Simulation summary

[HSE06] monoclinic SrGaTaO₅ (C2/c): magnetic moment per atom = 0.0 μ_B/atom
[GGA-PBEsol] monoclinic Ba₁₁Cd₈Bi₁₄ (C2/m): magnetic moment per atom = 0.0 μ_B/atom
[r2SCAN+rVV10] rhombohedral Y₂MoRu₃ (R3̄m) (remark: the magnetic order is undecided): magnetic moment per atom = 0.1 μ_B/atom
[r²SCAN] tetragonal ordered Ni₃Ge₀.₅Si₀.₅ (P4/mmm): magnetic moment per atom = 0.0 μ_B/atom